[LAK] HfSe (Cmcm, No. 63): electronic DOS in a window of about ±0.4 eV centered on the Fermi energy = 0.297 states/eV per atom
[LDA (VWN)] PdSe2 (Pa-3, No. 205): electronic DOS in a window of about ±0.4 eV centered on the Fermi energy = 0.551 states/eV per atom
[mTASK] NiPdAu2In (P3m1): electronic DOS in a window of about ±0.4 eV centered on the Fermi energy = 0.536 states/eV per atom
[rev-vdW-DF2] CdSn2S3 (Cmcm, No. 63): electronic DOS in a window of about ±0.4 eV centered on the Fermi energy = 0.088 states/eV per atom, energy relative to the ordered I4/mmm structure = 1.658 meV/atom
[r2SCAN meta-GGA] Mo6C5 (C2/m): electronic DOS in a window of about ±0.4 eV centered on the Fermi energy = 0.577 states/eV per atom, modulus of rigidity (Hill average) = 102.4 GPa, Young's modulus (Voigt–Reuss–Hill average) = 262.4 GPa, Poisson's ratio (Voigt–Reuss–Hill average) = 0.281, polycrystalline longitudinal sound velocity = 6.315 km s⁻¹, transverse sound velocity vt of the polycrystalline aggregate = 3.484 km s⁻¹
[DFT-LDA] RhMnNi2Se8 (C2/m, No. 12) (remark: not the ground state): electronic DOS in a window of about ±0.4 eV centered on the Fermi energy = 0.500 states/eV per atom, spin polarisation of the electronic states near the Fermi level = -12.08 %, largest on-site spin moment = 2.667 Bohr magnetons
[OFR2] Ba3NbFe2S9 (P-3m1, No. 164), external pressure of 1 GPa: electronic DOS in a window of about ±0.4 eV centered on the Fermi energy = 0.550 states/eV per atom, spin polarisation of the electronic states near the Fermi level = -33.93 %, largest on-site spin moment = 3.064 Bohr magnetons
[mBEEF] Ta8Co2AlGa (P422, No. 89), -3% (001) biaxial strain: electronic DOS in a window of about ±0.4 eV centered on the Fermi energy = 0.756 states/eV per atom
[mTASK] HfFe2Pd9 (P4/mmm): electronic DOS in a window of about ±0.4 eV centered on the Fermi energy = 0.469 states/eV per atom, spin polarisation of the electronic states near the Fermi level = -19.68 %, largest on-site spin moment = 3.780 Bohr magnetons
[DFT (PBEsol)] TiTa2CoAl8 (Pmm2, No. 25): electronic DOS in a window of about ±0.4 eV centered on the Fermi energy = 0.522 states/eV per atom
[DFT-LDA] KLa2MnO5 (Immm, No. 71), spin-parallel state: electronic DOS in a window of about ±0.4 eV centered on the Fermi energy = 0.341 states/eV per atom, spin polarisation of the electronic states near the Fermi level = -68.55 %, largest on-site spin moment = 2.097 Bohr magnetons
[r2SCAN meta-GGA] Zr3InN2 (P63/mmc, No. 194), external pressure of 16 GPa: electronic DOS in a window of about ±0.4 eV centered on the Fermi energy = 0.437 states/eV per atom
[OFR2] Hf2Nb3CrN6 (P3m1, No. 156): electronic DOS in a window of about ±0.4 eV centered on the Fermi energy = 0.395 states/eV per atom, spin polarisation of the electronic states near the Fermi level = -4.89 %, largest on-site spin moment = 2.276 Bohr magnetons
[r2SCAN meta-GGA] Sr2Ni4Mg3Zn3 (P6/mmm, No. 191): electronic DOS in a window of about ±0.4 eV centered on the Fermi energy = 0.490 states/eV per atom, energy relative to the ordered Cmmm structure = 4.017 meV/atom
[HSE06 hybrid DFT] ZrCoSi (Pnma, No. 62), biaxially strained by +3% in the (100) plane, cell otherwise fixed: electronic DOS in a window of about ±0.4 eV centered on the Fermi energy = 0.481 states/eV per atom, E(ε) − E(0) = 33.55 meV/atom, average in-plane stress (tensile positive) = 11.51 GPa
[optB88-vdW] Mn3GeSn2 (P6/mmm, No. 191), non-spin-polarized: electronic DOS in a window of about ±0.4 eV centered on the Fermi energy = 1.692 states/eV per atom
[HSEsol] PtSbSe (P213, No. 198): electronic DOS in a window of about ±0.4 eV centered on the Fermi energy = 0.333 states/eV per atom
[DFT (PBEsol)] Ga7N3As4 (R3m, No. 160), external pressure of 16 GPa: electronic DOS in a window of about ±0.4 eV centered on the Fermi energy = 0.115 states/eV per atom
[DFT (PBEsol)] Ta2P2SO (P-1): electronic DOS in a window of about ±0.4 eV centered on the Fermi energy = 0.346 states/eV per atom
[r2SCAN meta-GGA] Ce2PdIn8 (P4/mmm, No. 123), +3% [100] uniaxial strain: electronic DOS in a window of about ±0.4 eV centered on the Fermi energy = 0.636 states/eV per atom, spin polarisation of the electronic states near the Fermi level = 33.87 %, largest on-site spin moment = 0.913 Bohr magnetons
[HSE06+D3(BJ)] InAl2B5N8 (P3m1, No. 156), using the GaAl2B5N8 cell parameters: electronic DOS in a window of about ±0.4 eV centered on the Fermi energy = 0.139 states/eV per atom
[SOGGA] GeSn10C3 (R3m, No. 160): electronic DOS in a window of about ±0.4 eV centered on the Fermi energy = 0.371 states/eV per atom
[TASK] 4H(a)-TaSe2, +4.5% (0001) biaxial strain: electronic DOS in a window of about ±0.4 eV centered on the Fermi energy = 0.668 states/eV per atom
[WC] FeAg3F7 (Cmmm, No. 65): electronic DOS in a window of about ±0.4 eV centered on the Fermi energy = 0.528 states/eV per atom, spin polarisation of the electronic states near the Fermi level = 36.00 %, largest on-site spin moment = 3.971 Bohr magnetons
[v2-sregTM] Ba5YC6 (C2/m, No. 12), using the Ba5YO6 cell parameters: electronic DOS in a window of about ±0.4 eV centered on the Fermi energy = 1.051 states/eV per atom
[DFT-LDA] C12H12Br4CuN2 (P-1, No. 2): electronic DOS in a window of about ±0.4 eV centered on the Fermi energy = 0.090 states/eV per atom
[SOGGA] Sr3CuRuO6 (C2/c, No. 15): electronic DOS in a window of about ±0.4 eV centered on the Fermi energy = 0.398 states/eV per atom, spin polarisation of the electronic states near the Fermi level = -20.01 %, largest on-site spin moment = 1.462 Bohr magnetons
[DFT (PBEsol)] Fe3Pt12Al (P4/mmm), +1.5% biaxial strain in the (001) plane: electronic DOS in a window of about ±0.4 eV centered on the Fermi energy = 0.855 states/eV per atom, spin polarisation of the electronic states near the Fermi level = -4.98 %, largest on-site spin moment = 3.343 Bohr magnetons, E(ε) − E(0) = 5.976 meV/atom, average in-plane stress (tensile positive) = 4.123 GPa
[DFT (PBEsol)] CrRu2MgZn (Pmmn), +1.5% biaxial strain in the (100) plane: electronic DOS in a window of about ±0.4 eV centered on the Fermi energy = 0.798 states/eV per atom, E(ε) − E(0) = 4.335 meV/atom, average in-plane stress (tensile positive) = 3.052 GPa
[r2SCAN meta-GGA] VFeCoGa (F-43m) (remark: doubtful): electronic DOS in a window of about ±0.4 eV centered on the Fermi energy = 0.660 states/eV per atom, spin polarisation of the electronic states near the Fermi level = 41.09 %, largest on-site spin moment = 1.083 Bohr magnetons
[DFT-LDA] CsCl-type CoSi (Pm-3m), spins ferromagnetic: electronic DOS in a window of about ±0.4 eV centered on the Fermi energy = 0.700 states/eV per atom, spin polarisation of the electronic states near the Fermi level = -35.69 %, largest on-site spin moment = 0.504 Bohr magnetons
[MS1] AgInSe2 (Imma, No. 74): electronic DOS in a window of about ±0.4 eV centered on the Fermi energy = 0.257 states/eV per atom